DFT results

## SnPdSe4 (space group C2/m), sheet, layer count 1
HISS results
ionization potential: 6.5 eV

## Cu14AuRh (space group Amm2), point defect V_Cu^× (site 7 of 7), 48 atoms per supercell, pure elements as reference
DFT (PBEsol) results
formation energy: 1.3 eV

## Zn4Ag3Rh (space group P4/mmm)
mBEEF results
density of states within about 0.4 eV of the Fermi level: 0.242 states/eV per atom

## Ba3CrN3 (space group P63/m), (0001) surface, 8.1 Å film
r²SCAN+rVV10 results
work function: 2.4 eV

## HfZrBiSb (space group P-3m1), Ge substituting for Sb (next to 6 Zr), 1 in 8
BEEF-vdW results
density of states within about 0.4 eV of the Fermi level: 0.431 states/eV per atom

## BeK2Rb2As2 (11-20) surface (space group R-3m), 8.5 Å thick layer
r2SCAN meta-GGA results
ionization potential: 2.7 eV

## SrAgTaS4 (space group P21/m), (100) surface, 11.8 Å film
rev-vdW-DF2 results
theoretical band gap: 1.7 eV

## Rb4CdZnSn2 (space group C2/m)
r2SCAN meta-GGA results
formation energy: -0.3 eV/atom